Calculated properties

Calculations on MgHgTe2 [I-42d] with r2SCAN+rVV10 yield a shear modulus of 13 GPa and a Young's modulus of 35 GPa.
Calculations on orthorhombic barium tin oxide Ba8SnO6 [Cmcm, no. 63] with r2SCAN yield a shear modulus of 25 GPa and a Young's modulus of 64 GPa.
With r2SCAN+rVV10, we obtain for Lu3Cu3Sb4 [I-43d] a shear modulus of 58 GPa and a Young's modulus of 144 GPa.
Calculations on Al7VO12 [R3] with r2SCAN+U yield a shear modulus of 142 GPa and a Young's modulus of 359 GPa.